Calculated properties

Crystal  Symmetry  Method  Closest interatomic contact involving nickel [Å]
Ta$_{5}$Ni  C2/m, monoclinic  r²SCAN  2.759